First-principles data

The (100) facet of Mn5Co6Si (Immm) was studied in r²SCAN, where its vacuum work function equals 4.47 eV.